We ran HSE06 on Al on Zr's site next to Y on Zr's site in HfZrO4 (Pc) (polar orthorhombic phase, Hf and Zr in alternate (001) planes, charge -1, spin 1/2, about C1 symmetry, nucleus: O with 1 Al at 2.00 Å, 1 Zr at 2.06 Å and 1 Hf at 2.17 Å, 2.3 Å from the atom with the most spin) (remark: this charge is never the stable one) and found that its ¹⁷O HFC principal value Aii (lowest in magnitude) is -9.99 MHz, its intermediate-magnitude principal value of the ¹⁷O hyperfine tensor is -10.7 MHz, its ¹⁷O A-tensor eigenvalue of largest magnitude is -123 MHz and its core contribution to the ¹⁷O Fermi contact term is 32.0 MHz.

When bismuth on the aluminum site in α-aluminum(III) oxide (charge -1, spin 1/2, about C3 symmetry, nucleus: O with 3 Al at 1.80 to 1.91 Å, 2.6 Å from the atom with the most spin, mean of 3 alike) is calculated with HSE06, the ¹⁷O HFC principal value Aii (lowest in magnitude) is -46.5 MHz, the intermediate-magnitude principal value of the ¹⁷O hyperfine tensor is -46.5 MHz, the ¹⁷O A-tensor eigenvalue of largest magnitude is -68.0 MHz and the core contribution to the ¹⁷O Fermi contact term is 5.02 MHz.

We ran HSE06 on a tungsten–oxygen defect pair (W(Hf)–O(i)) in m-hafnium oxide (charge +1, spin 1/2, about C1 symmetry, nucleus: O with 2 O at 2.03 to 2.25 Å and 3 Hf at 2.11 to 2.36 Å, part of the defect and with the most spin) (remark: this charge is never the stable one) and found that its ¹⁷O HFC principal value Aii (lowest in magnitude) is 35.3 MHz, its intermediate-magnitude principal value of the ¹⁷O hyperfine tensor is 35.9 MHz, its ¹⁷O A-tensor eigenvalue of largest magnitude is -249 MHz and its core contribution to the ¹⁷O Fermi contact term is 82.8 MHz.

When a scandium–yttrium defect pair (Sc(Zr)–Y(Zr)) in m-zirconia (charge -1, spin 1/2, about C1 symmetry, nucleus: O with 1 Sc at 2.15 Å, 1 Zr at 2.18 Å and 1 Y at 2.36 Å, with the most spin) is calculated with HSE06 (remark: this charge is never the stable one), the ¹⁷O HFC principal value Aii (lowest in magnitude) is 82.6 MHz, the intermediate-magnitude principal value of the ¹⁷O hyperfine tensor is 83.3 MHz, the ¹⁷O A-tensor eigenvalue of largest magnitude is -291 MHz and the core contribution to the ¹⁷O Fermi contact term is 106 MHz.